According to MACE-MPA-0 (machine-learned potential), Sn substituting for N in Ga2NAs (space group R3m) (1 in 7) has a substitution energy E<sub>sub</sub> of 0.68 eV.

According to PBE, In<sub>W</sub> in trigonal ordered W<sub>0.5</sub>Mo<sub>0.5</sub>Se<sub>1.5</sub>Te<sub>0.5</sub> (space group P3m1, No. 156) (1 in 4) (remark: doubtful: it includes the strain energy of another functional's geometry) has a substitution energy E<sub>sub</sub> of 3.27 eV.